Relaxed structures from a DFT study of Rh on Al's site in InAl3P4 (P-43m)

They can include metastable forms and reference structures, such as a clean host or a free molecule. Learned potentials proposed many of the starting structures, and made any amorphous part.

A periodic cell (Al17In6P24Rh, charge -4), relaxed in DD-RSH-CAM:
48
Lattice="-5.5794 -5.5794 5.5794 -5.5794 5.5794 5.5794 -5.5794 0 -11.1589" pbc="T T T"
P -7.034 -1.41 -9.679
Al -8.352 0.037 -8.256
P -7.013 1.534 -7.102
P -9.712 -1.482 -6.984
In -5.71 0.043 -5.622
Al -8.356 2.696 -5.627
Al -8.401 -2.881 -5.516
In -11.228 -0.065 -5.498
P -7.074 -1.473 -4.078
P -9.724 1.444 -4.1
P -9.736 -4.046 -4.041
P -12.582 -1.533 -4.043
Rh -11.17 -2.806 -2.781
Al -5.622 -2.778 -2.764
Al -2.801 0.034 -2.781
Al -11.167 2.773 -2.779
Al -8.436 -0.034 -2.706
P -9.745 -1.535 -1.521
P -12.611 1.443 -1.461
P -7.035 1.505 -1.452
P -9.723 4.169 -1.457
P -7.083 -4.109 -1.444
P -4.135 -1.435 -1.437
In -11.103 -0.066 -0.071
Al -8.429 -2.699 -0.023
In -5.597 0.04 0.029
Al -8.409 2.825 -0.004
In -16.628 0.045 0.061
P -9.718 -4.133 1.432
P -12.624 -1.48 1.418
P -7.039 -1.434 1.506
P -9.737 1.494 1.477
P -4.099 1.471 1.465
P -7.044 4.146 1.457
Al -11.164 -2.767 2.75
Al -13.984 0.034 2.696
Al -5.595 -2.771 2.85
Al -8.38 0.059 2.803
Al -5.559 2.803 2.788
P -9.72 -1.436 4.1
P -7.023 1.498 4.124
P -7.043 -4.134 4.165
Al -8.325 -2.701 5.623
In -11.164 0.041 5.57
Al -8.351 2.826 5.607
P -9.723 1.5 7.052
Al -8.317 -0.036 8.303
P -9.684 -1.469 9.679

A periodic cell (Al17In6P24Rh, charge -3, net moment 1 μB), relaxed in DD-RSH-CAM:
48
Lattice="-5.5794 -5.5794 5.5794 -5.5794 5.5794 5.5794 -5.5794 0 -11.1589" pbc="T T T"
P -7.026 -1.422 -9.689
Al -8.346 0.048 -8.297
P -7.04 1.536 -7.061
P -9.665 -1.49 -7.016
Al -8.341 -2.891 -5.575
In -5.667 0.043 -5.628
Al -8.395 2.688 -5.591
In -11.2 -0.105 -5.533
P -9.696 -4.039 -4.103
P -12.615 -1.571 -4.119
P -7.034 -1.488 -4.119
P -9.731 1.395 -4.091
Rh -11.161 -2.811 -2.792
Al -2.789 0.002 -2.793
Al -11.157 2.765 -2.793
Al -5.603 2.784 -2.842
Al -8.412 -0.089 -2.736
P -9.694 -1.575 -1.471
P -12.584 1.397 -1.497
P -7.048 1.46 -1.474
P -9.71 4.158 -1.476
P -7.049 -4.126 -1.443
P -4.121 -1.463 -1.449
In -11.11 -0.104 -0.061
Al -8.372 -2.74 0.012
In -16.646 0.045 0.042
In -5.595 0.007 0.005
Al -8.396 2.801 -0.025
P -9.703 -4.146 1.439
P -12.648 -1.486 1.425
P -9.719 1.458 1.445
P -4.109 1.456 1.437
P -7.037 4.119 1.442
P -7.006 -1.458 1.509
Al -13.97 0.048 2.708
Al -5.556 -2.798 2.833
Al -8.368 0.027 2.788
Al -11.173 2.777 2.793
Al -5.565 2.779 2.781
P -7.034 -4.147 4.134
P -9.73 -1.461 4.065
P -7.017 1.46 4.128
P -4.122 4.091 4.113
Al -8.362 -2.74 5.561
In -11.141 0.006 5.565
Al -8.34 2.802 5.599
P -9.689 1.458 7.046
Al -8.323 -0.09 8.307

A periodic cell (Al17In6P24Rh, net moment 2 μB), relaxed in DD-RSH-CAM:
48
Lattice="-5.5794 -5.5794 5.5794 -5.5794 5.5794 5.5794 -5.5794 0 -11.1589" pbc="T T T"
P -7.032 -1.429 -9.689
Al -8.356 0.06 -8.373
P -9.669 -1.436 -7.048
P -7.058 1.572 -7.026
In -11.158 -5.523 -5.552
Al -8.321 -2.776 -5.62
In -11.168 -0.06 -5.555
In -5.58 0.056 -5.613
Al -8.42 2.806 -5.537
P -9.687 -4.009 -4.132
P -7.013 -1.441 -4.148
P -9.725 1.424 -4.103
Rh -11.162 -2.792 -2.787
Al -13.934 -0.05 -2.787
Al -8.388 -0.05 -2.793
Al -2.791 -0.009 -2.789
Al -11.161 2.791 -2.789
Al -5.612 2.788 -2.798
P -4.117 -1.468 -1.453
P -12.597 1.425 -1.476
P -7.067 1.439 -1.471
P -9.706 4.149 -1.473
P -7.015 -4.116 -1.444
P -9.689 -1.568 -1.447
Al -8.335 -2.811 0.042
In -11.151 -0.057 -0.024
In -5.595 -0.008 -0.01
Al -8.383 2.793 -0.015
P -9.707 1.439 1.435
P -4.148 1.462 1.447
P -9.704 -4.122 1.474
P -7.021 -1.458 1.481
P -12.651 -1.434 1.47
P -7.043 4.114 1.452
Al -5.551 -2.79 2.797
Al -8.371 0.002 2.79
Al -13.963 0.062 2.792
Al -11.15 2.789 2.776
Al -5.593 2.788 2.804
P -7.038 -4.118 4.106
P -9.719 -1.462 4.097
P -7.035 1.436 4.146
P -4.149 4.135 4.146
Al -8.407 -2.813 5.541
In -11.144 -0.008 5.586
Al -8.357 2.793 5.596
P -7.054 -1.569 7.032
P -9.675 1.44 7.051

A periodic cell (Al17In6P24Rh, charge -2), relaxed in DD-RSH-CAM:
48
Lattice="-5.5794 -5.5794 5.5794 -5.5794 5.5794 5.5794 -5.5794 0 -11.1589" pbc="T T T"
P -7.013 -1.398 -9.684
Al -8.321 0.115 -8.328
P -9.617 -1.447 -7.05
P -7.058 1.644 -7.023
Al -8.276 -2.846 -5.64
In -5.637 0.1 -5.646
In -11.087 -5.48 -5.531
In -11.187 -0.143 -5.537
Al -8.446 2.732 -5.533
P -9.664 -3.936 -4.151
P -6.995 -1.462 -4.159
P -9.745 1.365 -4.077
Rh -11.153 -2.79 -2.799
Al -13.893 -0.135 -2.84
Al -8.412 -0.136 -2.755
Al -2.784 -0.014 -2.798
Al -11.15 2.777 -2.797
Al -5.635 2.784 -2.84
P -12.56 1.37 -1.52
P -7.077 1.431 -1.49
P -9.709 4.183 -1.488
P -7.013 -4.114 -1.437
P -9.66 -1.66 -1.429
P -4.111 -1.471 -1.449
In -11.111 -0.138 -0.066
In -5.596 0.002 -0.011
Al -8.397 2.803 -0.041
Al -8.313 -2.78 0.068
P -12.681 -1.443 1.448
P -9.713 1.437 1.415
P -4.131 1.468 1.425
P -7.035 4.11 1.433
P -9.699 -4.136 1.466
P -6.977 -1.455 1.52
Al -13.979 0.114 2.732
Al -5.512 -2.795 2.824
Al -8.362 0.023 2.782
Al -11.148 2.781 2.771
Al -5.578 2.782 2.794
P -9.746 -1.459 4.043
P -7.027 -4.137 4.098
P -4.149 4.115 4.144
P -7.011 1.435 4.15
Al -8.41 -2.78 5.497
In -11.124 0 5.573
Al -8.327 2.804 5.604
P -7.064 -1.656 6.993
P -9.648 1.434 7.054

A periodic cell (Al17In6P24Rh, charge -2), relaxed in DD-RSH-CAM:
48
Lattice="-5.5794 -5.5794 5.5794 -5.5794 5.5794 5.5794 -5.5794 0 -11.1589" pbc="T T T"
P -7.03 -1.437 -9.692
Al -8.377 0.011 -8.32
P -7.073 1.496 -7.079
P -9.693 -1.486 -7.005
In -5.62 0.048 -5.653
Al -8.333 -2.849 -5.564
Al -8.391 2.73 -5.609
In -11.1 -5.531 -5.526
In -11.193 -0.08 -5.52
P -9.653 -4.082 -4.092
P -12.647 -1.522 -4.088
P -7.003 -1.453 -4.139
P -9.71 1.422 -4.114
Rh -11.154 -2.817 -2.796
Al -8.364 -0.038 -2.769
Al -2.784 0.006 -2.798
Al -11.154 2.77 -2.799
P -7.015 -4.132 -1.468
P -9.653 -1.525 -1.51
P -4.112 -1.464 -1.462
P -12.592 1.424 -1.479
P -7.021 1.469 -1.474
P -9.694 4.137 -1.484
In -11.106 -0.082 -0.081
Al -8.352 -2.764 -0.025
In -5.585 -0.003 -0.005
Al -8.376 2.798 -0.024
P -9.686 -4.132 1.427
P -12.611 -1.483 1.409
P -9.705 1.445 1.429
P -7.03 4.119 1.448
P -7.021 -1.465 1.477
P -4.13 1.448 1.453
Al -11.156 -2.792 2.743
Al -13.928 0.011 2.726
Al -5.571 -2.793 2.819
Al -8.363 0.015 2.781
Al -11.15 2.785 2.769
Al -5.575 2.784 2.796
P -7.039 -4.133 4.137
P -9.701 -1.468 4.086
P -7.021 1.444 4.134
P -4.137 4.125 4.121
Al -8.37 -2.764 5.591
In -11.137 -0.004 5.564
Al -8.346 2.797 5.59
P -9.704 1.467 7.038
Al -8.356 -0.037 8.332

A periodic cell (Al17In6P24Rh, charge -1, net moment 3 μB), relaxed in DD-RSH-CAM:
48
Lattice="-5.5794 -5.5794 5.5794 -5.5794 5.5794 5.5794 -5.5794 0 -11.1589" pbc="T T T"
Al -8.363 -0.008 -8.352
P -7.046 1.451 -7.053
P -9.697 -1.479 -7.03
Al -8.362 -2.825 -5.575
In -5.605 -0.001 -5.604
Al -8.362 2.754 -5.596
P -9.681 -4.127 -4.118
P -7.032 -1.472 -4.12
P -9.703 1.444 -4.124
P -12.608 4.124 -4.129
Rh -11.154 -2.799 -2.796
Al -8.367 -0.01 -2.783
Al -2.782 -0.002 -2.798
Al -11.152 2.78 -2.797
P -7.037 -4.134 -1.46
P -9.676 -1.474 -1.475
P -4.115 -1.464 -1.464
P -12.604 1.445 -1.471
P -7.02 1.461 -1.468
P -9.694 4.123 -1.466
Al -8.367 -2.777 -0.012
In -16.697 0 0.007
In -11.131 -0.029 -0.034
In -5.576 -0.005 -0.004
Al -8.366 2.786 -0.013
P -9.692 -4.14 1.435
P -12.603 -1.476 1.433
P -4.108 1.447 1.446
P -9.701 1.455 1.448
P -7.028 4.119 1.445
P -7.027 -1.462 1.464
Al -11.147 -2.799 2.762
Al -5.578 -2.798 2.8
Al -13.939 -0.008 2.755
Al -8.361 0.006 2.782
Al -11.16 2.779 2.788
Al -5.566 2.781 2.776
P -7.032 -4.139 4.128
P -9.695 -1.466 4.098
P -7.023 1.456 4.116
P -4.111 4.106 4.106
Al -8.355 -2.777 5.577
In -11.145 -0.005 5.564
In -5.59 -0.03 5.591
Al -8.357 2.787 5.578
P -7.045 -1.471 7.037
P -9.703 1.461 7.032
Al -8.357 -0.011 8.346

A periodic cell (Al17In6P24Rh, charge -1, net moment 3 μB), relaxed in HSE06:
48
Lattice="-5.5794 -5.5794 5.5794 -5.5794 5.5794 5.5794 -5.5794 0 -11.1589" pbc="T T T"
Al -8.355 0.001 -8.352
P -7.027 1.453 -7.051
P -9.7 -1.468 -7.032
Al -8.37 -2.819 -5.571
In -11.164 -0.029 -5.564
In -5.588 0.002 -5.61
Al -8.355 2.76 -5.603
P -9.7 -4.123 -4.12
P -12.604 -1.478 -4.121
P -7.025 -1.459 -4.133
P -9.695 1.443 -4.131
P -12.606 4.123 -4.125
Rh -11.154 -2.804 -2.795
Al -8.375 -0.02 -2.783
Al -2.782 -0.001 -2.798
Al -11.153 2.769 -2.799
P -7.021 -4.139 -1.462
P -9.696 -1.48 -1.476
P -4.117 -1.463 -1.462
P -12.607 1.444 -1.462
P -7.026 1.455 -1.469
P -9.697 4.117 -1.473
Al -8.371 -2.785 -0.023
In -16.711 0.004 0.011
In -11.138 -0.032 -0.034
In -5.58 -0.008 -0.009
Al -8.368 2.788 -0.013
P -9.696 -4.134 1.441
P -12.606 -1.467 1.438
P -4.123 1.439 1.446
P -9.704 1.45 1.445
P -7.024 4.117 1.446
P -7.03 -1.466 1.453
Al -11.15 -2.793 2.77
Al -5.574 -2.795 2.793
Al -13.949 0.002 2.757
Al -8.362 0.002 2.78
Al -11.159 2.786 2.78
Al -5.565 2.784 2.784
P -7.029 -4.133 4.124
P -9.691 -1.466 4.11
P -7.022 1.45 4.118
Al -8.352 -2.785 5.589
In -11.143 -0.009 5.569
Al -8.355 2.787 5.579
P -9.698 1.452 7.031
Al -8.346 -0.02 8.345
P -9.697 -1.46 9.694
